First-principles data

K2Ni3O4 in R-3m; r2SCAN+rVV10; formation energy -1.3 eV per atom
TaCr2C2 in No. 63; r2SCAN meta-GGA; formation energy -0.1 eV per atom
CsRhO2 in No. 12; r2SCAN+rVV10; formation energy -1.1 eV per atom
ZnIn2Te4 (zinc indium telluride) in No. 82; HSE06 hybrid DFT; formation energy -0.5 eV per atom
Sr2FeO4 in No. 12; r2SCAN+U; formation energy -2.3 eV per atom
CsRbAgIBr2 in No. 62; HSEsol; formation energy -1.4 eV per atom
Co2O2(SO4)·3H2O in No. 9, no spin; r2SCAN+rVV10; formation energy -1.2 eV per atom
LaOs2Si2 in No. 139; r2SCAN meta-GGA; formation energy -0.8 eV per atom
MgBe(BH4)4 in No. 81; r2SCAN meta-GGA; formation energy -0.1 eV per atom
Ni2Al2O5 in C2/m; r2SCAN+U; formation energy -2.4 eV per atom
LaNi9Si4 in No. 140; DFT (PBEsol); formation energy -0.6 eV per atom
TlB2F7 in No. 5; r2SCAN0; formation energy -3.0 eV per atom
BaPdCl4 in No. 131; r2SCAN+rVV10; formation energy -1.8 eV per atom
BaTaNbO6 in No. 188; r2SCAN meta-GGA; formation energy -3.2 eV per atom
TaBO in No. 164; r2SCAN+rVV10; formation energy -1.6 eV per atom
Mn4VS8 in No. 216; r2SCAN meta-GGA; formation energy -0.9 eV per atom
Sr2SeIBr in No. 11; DFT (PBE); formation energy -2.0 eV per atom
MoGe2 (molybdenum digermanide) in No. 62; r2SCAN+rVV10; formation energy -0.2 eV per atom
Mg3Ni4O8 in No. 166; r2SCAN meta-GGA; formation energy -1.9 eV per atom
LuFeCo5P4 in No. 38; r2SCAN meta-GGA; formation energy -0.7 eV per atom
Ba2HfMoO6 in P4/mmm; r2SCAN+U; formation energy -3.2 eV per atom
CsTaO3 in C2/m; r2SCAN meta-GGA; formation energy -2.8 eV per atom
CaMnF6 in No. 148; r2SCAN meta-GGA; formation energy -3.3 eV per atom
La2UN3 in No. 71; r2SCAN meta-GGA; formation energy -1.6 eV per atom